## B₂C₂Mg (Pnnm)
GGA-PBEsol results
atomic volume: 9.2 Å3/atom

## ZnNiP (P4/nmm)
DFT-LDA results
atomic volume: 12.5 Å3/atom

## Ca3Zn3BiAs2H3 (R3)
GGA-PBEsol results
lowest zone-center optical phonon frequency (negative if imaginary): 66.66 cm^-1

## CeIN (P4/nmm)
rVV10 results
remark: without LO-TO splitting
highest-frequency Γ mode without LO–TO splitting: 510 cm^-1

## AuBiO₈W₂ (P1̄)
HSEsol results
bulk modulus B0: 103 GPa

## Al₆TaTi (C2/m)
SCAN results
near-Fermi-level density of states (DOS, window half-width ≈ 0.2 eV): 0.307 states/eV per atom

## NaLa2TaS2O4 (P1)
GGA-PBEsol results
bulk modulus B0: 65 GPa

## Co₂HfSi₂ (I4/mmm)
HISS results
lowest zone-center optical phonon frequency (negative if imaginary): 145.4 cm^-1

## BiCd₃ClI₂ (Pm)
GGA-PBEsol results
atomic volume: 38.6 Å3/atom

## Ga₂PtRu (Fm3̄m)
WC results
near-Fermi-level density of states (DOS, window half-width ≈ 0.2 eV): 0.413 states/eV per atom

## Cs₂I₆Po (I4/m), +3% biaxial strain in the (001) plane
r2SCAN+D3(BJ)-ATM results
relative permittivity εr (electronic contribution, averaged over directions): 4.346
zero-frequency electronic refractive index (directional average): 2.085
linear birefringence (e-ray index minus o-ray index): 0.014

## Al₂As₃Ga₂P (Cm)
HSE results
calculated band gap: 1.77 eV

## Au₄BiGe₄Sb₃ (P3m1)
BEEF-vdW results
atomic volume: 23.7 Å3/atom

## CoMnSnTi (F4̄3m), +1.5% biaxial strain in the (001) plane
HISS results
remark: without LO-TO splitting
highest-frequency Γ mode without LO–TO splitting: 303 cm^-1

## Br₄Rb₂Te (I4/mmm)
PET-OMat-S (machine-learned potential) results
atomic volume: 42.5 Å3/atom

## Cs₂F₄InRb (P2/m)
WC results
remark: doubtful
directionally averaged hole effective mass (harmonic mean): 1.671 m₀